First-principles data

atomic H adsorbed on α-cristobalite SiO2(101) with 2.4 OSiMe3 and 2.4 OH per nm², surface concentration 0.61E14 cm-2; r2SCAN+rVV10 (remark: one of several forms of this termination; at best metastable, as a reacted form is lower in r2SCAN+rVV10); shortest non-bonded adsorbate H to surface H distance 1.97 Å
SiMe3(NMe2) adsorbed on Si(111), with one CH3 on each top Si atom, coverage 0.87 per nm², intact; r2SCAN+rVV10; shortest non-bonded adsorbate H to surface H distance 2.32 Å
Si(nPr)(OMe)3 adsorbed on TiN(111), with a full layer of NH in the places of the next N, coverage 0.68 per nm², intact; r2SCAN+rVV10 (remark: an idealized termination); shortest non-bonded adsorbate H to surface H distance 1.99 Å
C2H6 adsorbed on β-Si3N4(0001) with 6.0 NH2 and 6.0 NH per nm², coverage 0.67 per nm², intact; r2SCAN+rVV10; shortest non-bonded adsorbate H to surface H distance 2.40 Å; largest change in carbon-hydrogen bond length on adsorption 0.002 Å; largest C-C bond length change, adsorbed minus free molecule 0.001 Å
adsorbed HCOOH on the Si₀.₅Ge₀.₅(100)-2×1 surface with singly H-terminated dimers (one H per dimer atom), 0.82 intact molecules per nm²; r2SCAN+rVV10 (remark: one random arrangement of the alloy; at best metastable, as a reacted form is lower in r2SCAN+rVV10); shortest non-bonded adsorbate H to surface H distance 1.76 Å; largest change in carbon-oxygen bond length on adsorption -0.013 Å; largest change in oxygen-hydrogen bond length on adsorption 0.008 Å; largest change in carbon-hydrogen bond length on adsorption 0.000 Å
SiH₃(NiPr₂) on 1 ML H-capped 4H-SiC(0001) (one H atop each top Si), 1.02 intact molecules per nm²; r2SCAN+rVV10; shortest non-bonded adsorbate H to surface H distance 2.40 Å